First-principles data

Formula; Space group; System; Method; Remark; Surface energy [J/m2]
ZrPd2Si2; Cmc21; (010) surface, 16.8 Å film; r2SCAN; -; 1.96
(11-20)-oriented RhLaSr2 surface; No. 160; film 4.1 angstroms in thickness; PBEsol; doubtful: the cells may differ in a second way, such as a distortion that only some of them made, so their differences needn't come from the stated change; 0.45
(001)-oriented epsilon-Ti2N surface; No. 136; film 7.5 angstroms in thickness; BLYP; doubtful: it includes the strain energy of another functional's geometry; 2.38
(101)-oriented MoTa6 surface; No. 139; film 9.6 angstroms in thickness; HSE06; doubtful: it includes the strain energy of another functional's geometry; 2.89